DFT results

- Cd7S6Se (R3m), Zn_Cd center (site 1 of 7), 1 out of 21: DFT-HSE06 computed widest band gap in the vicinity of the Fermi level 1.739 eV, computed energy gap between occupied and unoccupied states 1.739 eV
- BaAuZn2Si (I4mm), In_Zn center, 1 out of 10: DFT-PBEsol substitution energy -0.02 eV
- C15 ScNi2, Y_Sc center, 1 out of 8: DFT-r2SCAN substitution energy 0.39 eV
- In3AlSb4 (P3m1), (11-20) surface, thickness t = 9.1 Å: DFT-r2SCAN ionization potential (IP) 5.07 eV
- HfZr3S6 (C2/m), (010) surface, thickness t = 16.0 Å: DFT-HSE06 computed bandgap energy 0.00 eV
- B11 TiAg (P4/nmm): DFT (LDA) average DOS within approximately ±0.4 eV of the Fermi level 0.603 states/eV per atom
- Sn2STe (Pmc21): vdW-DF3-opt1 (remark: doubtful: it includes the strain energy of another functional's geometry) heat of formation -0.39 eV per atom
- Ba2SbSnP (P21/m), (010) surface, thickness t = 6.9 Å: DFT-PBEsol EA 2.62 eV
- ScTiNi2 (P4/mmm): MACE-MPA-0 (machine-learned potential) wavenumber of the lowest-lying optical phonon at the Brillouin zone centre (negative if imaginary) 117.5 cm⁻¹
- Ag3AsS4 (I-42m): PET-OMat-S+D3(BJ) (machine-learned potential) heat of formation -0.12 eV per atom
- Y2Pd3RhGe4 (C222), Co_Pd center (4-fold site), 1 out of 9: HISS average DOS within approximately ±0.4 eV of the Fermi level 0.341 states/eV per atom
- TiSn4S9Se (P1), neutral Vac_S center (site 6 of 9), 30 atoms per supercell, pure elements as reference: DFT (LDA) (remark: doubtful: it includes the strain energy of another functional's geometry) energy of formation 1.93 eV
- Ru2CoCuAl4 (P4mm), (110) surface, thickness t = 4.2 Å: DFT-HSE06 (remark: doubtful) electron work function 4.65 eV
- CdZn3S2Te2 (P3m1), (11-20) surface, thickness t = 10.3 Å: MGGAC EA 3.51 eV
- PdAu6In2 (C2/m), (010) surface, thickness t = 8.2 Å: DFT-HSE06 (remark: doubtful) average DOS within approximately ±0.2 eV of the Fermi level 0.237 states/eV per atom
- In2AlGaSSe3 (Pm): rev-vdW-DF2 bulk elastic modulus 27 GPa